First-principles data

1. AgMg2GaS4 (space group I-42m), Ag on Mg's site: r2SCAN with HSE06 band edges unpaired electrons (charge 0) 1, unpaired electrons (charge -1) 0.00
2. WMo2O6(001) surface (space group P4_2/mnm, tetragonal), Mo termination above 2 O: r2SCAN+U outer atoms move out from slab middle (Mo) -0.16 Å
3. YAuTe2 (space group R3m, rhombohedral): r2SCAN+rVV10 volume 31.0 Å³ per atom
4. wurtzite-stannite Ag2HgSnSe4, dilute solid solution of copper: r2SCAN+rVV10 (remark: it replaces Ag) heat of solution at saturation 0.09 eV, change of volume -13.4 Å³ per solute atom
5. Al6Ge5(0001) surface (space group R-3c, rhombohedral), Ge termination above 3 Al: r2SCAN meta-GGA surface energy 0.87 J/m²
6. AlSnSbO6 (space group P-31c, trigonal), missing Al atom (v_Al): r2SCAN with HSE06 band edges (remark: further charges may be stable) transition level above valence band (-2/-3) 2.52 eV, transition level below conduction band (-2/-3) 1.04 eV
7. ThNi2B2C(112) surface (space group I4/mmm, tetragonal), B termination above ThNi2C: r2SCAN meta-GGA surface energy 1.54 J/m²
8. PbUO4 (lead uranate) (space group Pbcm, orthorhombic), missing Pb atom (v_Pb), at the chemical potential limit most favorable to the defect: r2SCAN with HSE06 band edges (remark: further charges may be stable) formation energy with Fermi level in mid gap 0.87 eV
9. Ba2Cu2O3(111) surface (space group C2/m, monoclinic), O termination above Cu: r2SCAN meta-GGA outer atoms move out from slab middle (O) -0.19 Å
10. Fe0.75Mn0.25Pd (space group P4/mmm, tetragonal), random substitutional alloy: r2SCAN meta-GGA formation energy -0.18 eV per atom
11. Al2TeSe2 (space group I4_1md, tetragonal), Se-site N (N_Se), at the chemical potential limit most favorable to the defect: r2SCAN+rVV10 with HSE06 band edges (remark: further charges may be stable) formation energy with Fermi level at valence band top (charge 0) 2.28 eV, formation energy with Fermi level at valence band top (charge -1) 2.97 eV
12. LiNbO3-type magnesium titanium trioxide, missing Ti atom (v_Ti): r2SCAN with HSE06 band edges (remark: further charges may be stable) zero phonon line (hole capture at charge -1) 2.58 eV, relaxation energy (hole capture at charge -1) 1.88 eV, mean phonon energy (hole capture at charge -1) 37 meV, lower bound on the Huang Rhys factor (hole capture at charge -1) 50.5, classical barrier to nonradiative capture (hole capture at charge -1) 0.07 eV